DFT results

DD-PBE0 on HSE06 geometries predicts that a fluorine dopant on an oxygen site neighboring hydrogen at an interstitial site in zirconium(IV) silicate (space group I41/amd, No. 141) (charge -1, spin 1/2, about C1 symmetry, nucleus: O with 1 Si at 1.61 Å and 2 Zr at 2.19 Å, 2.19 Å from the atom with the most spin, the higher in isotropic coupling's size of 2 such) has a ¹⁷O hyperfine coupling (Axx + Ayy + Azz)/3 of 4.66 MHz, an anisotropic part b of the ¹⁷O hyperfine interaction (A∥ = a_iso + 2b) of -1.57 MHz and an integrated spin magnetization in the atom's Voronoi volume of 0.034 electrons.
DD-PBE0 on HSE06 geometries predicts that a titanium dopant on a magnesium site neighboring hydrogen at an interstitial site in rocksalt magnesium monoxide (charge -1, spin 1, about C3v symmetry, nucleus: O with 5 Mg at 1.95 to 2.25 Å, 1 H at 2.10 Å and 1 Ti at 2.24 Å, 2.24 Å from the atom with the most spin, mean of 3 alike) has a ¹⁷O hyperfine coupling (Axx + Ayy + Azz)/3 of 0.86 MHz, an anisotropic part b of the ¹⁷O hyperfine interaction (A∥ = a_iso + 2b) of 1.59 MHz, an eQV_zz/h at the ¹⁷O nucleus of 1.36 MHz and an integrated spin magnetization in the atom's Voronoi volume of 0.040 electrons.